An ultrathin sheet of orthorhombic ScSe5 (Cmcm) (thickness of 2 layers) was studied in vdW-DF3-opt2 (remark: doubtful), where its electronic density of states near the Fermi level (within about 0.2 eV) equals 0.343 states/eV per atom.
Within r2SCAN, monoclinic SrLu2F8 (C2/m) is found to have a cell volume per atom of 12.8 Å³/atom.
Within r2SCAN, the La_{Mg}× defect in cubic MgLaCuGa (F-43m) (32 atoms per supercell) is found to have a mean radial displacement of the defect's first coordination shell (positive outward) of 0.100 Å and a maximum atomic displacement in the host lattice of 0.113 Å.
The Ni_{Co} defect in rhombohedral Cr2CoGaO6 (R3) (14.3% Ni substitution) was studied in optB86b-vdW+SOC (remark: doubtful), where its total magnetization of the cell equals 38.99 Bohr magnetons, its maximum atom-resolved spin moment equals 2.772 Bohr magnetons and its largest orbital moment magnitude on any atom equals 0.118 Bohr magnetons.
monoclinic Pb4SnSe2Te3 (C2/m) was studied in PBEsol (remark: doubtful: it relaxed to a cell whose proportions differ from the given one's by over 8%), where its lowest zone-center optical phonon frequency (negative if imaginary) equals 25.25 1/cm.
Within r2SCAN, cubic Hf3ZrC4 (Pm-3m) is found to have an electronic density of states near the Fermi level (within about 0.4 eV) of 0.125 states/eV per atom.
rhombohedral Cd4AlGa3As4S4 (R3m) was studied in PBEsol, where its VRH shear modulus G equals 29.14 GPa, its Young's modulus E in the Hill approximation equals 76.09 GPa, its single-crystal elastic constant C11 equals 108.6 GPa, its single-crystal elastic constant C12 equals 43.17 GPa, its single-crystal elastic constant C13 equals 39.52 GPa and its single-crystal elastic constant C33 equals 125.9 GPa.
Bi2VSbO8 (I-4) was studied in PBEsol, where its average ε_∞ equals 6.657, its long-wavelength index of refraction (isotropic average) equals 2.580 and its birefringence Δn (n_e − n_o) equals -0.099.
LiCrBr4 (P2/m) was studied in TASK, where its net spin moment equals 0.50 μB per atom.
The Va_{Cu}× defect in triclinic ScCu2Zn10 (P-1) (26 atoms per supercell, pure elements as reference) was studied in HSE06 (remark: doubtful: it includes the strain energy of another functional's geometry), where its defect formation energy equals 0.91 eV.
Within PET-MAD-S 1.6 (machine-learned potential), the Sb_{Ti} defect in orthorhombic W2TiMoTe8 (Pmm2) (sublattice concentration 1/4) (remark: doubtful: it includes the strain energy of another functional's geometry) is found to have an energy of substitution of 3.71 eV.
The P_{O} defect in tetragonal Fe3O4 (I41/amd) (sublattice concentration 1/16) was studied in r2SCAN, where its lattice parameter a equals 5.996 Å, its unit-cell parameter c equals 8.394 Å, its average bond length at the dopant site (4 nearest neighbors) equals 2.198 Å and its ΔV_atom/V_atom equals -0.021 %.
The (110) surface of Nb3Ag2 (I4/mmm) (9.5 Å film) was studied in WC, where its vacuum work function equals 4.29 eV.
Within LDA, the (101) surface of Ni2TlSe2 (I4/mmm) (7.3 Å film) is found to have a vacuum work function of 4.91 eV.
orthorhombic Fe2NiPt4In (Fmmm) was studied in MACE-MPA-0 (machine-learned potential), where its formation energy per atom equals -0.25 eV atom⁻¹.
Within r2SCAN, a (11-20)-oriented rhombohedral Ru2Co3Ni2 surface (R3m) (film thickness 6.4 Å) is found to have a surface energy of 2.41 J m⁻².
Within HSE06, orthorhombic SrAgAl2Si (Imm2) is found to have a theoretical bandgap of 0.00 eV.
The In_{Al} defect in tetragonal Pt3Al (P4/mbm) (sublattice concentration 1/8) was studied in HSE06, where its electronic density of states near the Fermi level (within about 0.4 eV) equals 0.420 states/eV per atom.
Within LDA, cubic CsLiSeO4 (F-43m) is found to have an average ε_∞ of 2.415, a long-wavelength index of refraction (isotropic average) of 1.554 and a birefringence Δn (n_e − n_o) of 0.000.
Te substituting for Sb (site 2 of 5) in Ga2Al4AsSb5 (C2) (1 in 15) was studied in SOGGA (remark: doubtful: it includes the strain energy of another functional's geometry), where its energy of substitution equals 0.08 eV.
Within r2SCAN+rVV10, monoclinic Mo3ReS7Te (Pm) is found to have a lattice parameter a of 5.574 Å, a b-axis length of 3.228 Å and a unit-cell parameter c of 12.72 Å.
tetragonal Li2TlICl2 (I-42m) was studied in r2SCAN+rVV10, where its cell volume per atom equals 26.1 Å³/atom.
The Va_{Ra}× defect in trigonal RaSr2S3 (P-3m1) (24 atoms per supercell) was studied in r2SCAN (remark: doubtful: the moment doesn't fit the electron count, so bands are partly filled on this k-mesh), where its total magnetization of the cell equals 1.681 Bohr magnetons and its maximum atom-resolved spin moment equals 0.194 Bohr magnetons.
Within HSE12s, a (010)-oriented orthorhombic WPt5 surface (Cmmm) (film thickness 17.6 Å) is found to have a vacuum work function of 4.96 eV.